Computed values

## NbWSi in Pnma
GGA-PBEsol results
bulk modulus: 240 GPa